Simulation summary

With r2SCAN+rVV10, we obtain for tetraisopropoxohafnium adsorbed on pristine cubic TaN(100), distorted (1.54 nm² cell) (remark: the ideal slab's distortion is peculiar to this cell) a shortest distance from the molecule's Hf to the surface's N of 2.18 Å, a shortest distance from the molecule's O to the surface's Ta of 2.11 Å, an elongation of the molecule's most stretched Hf-O bond on adsorption of 16 % and a net Bader charge of the adsorbed molecule of -0.58 e.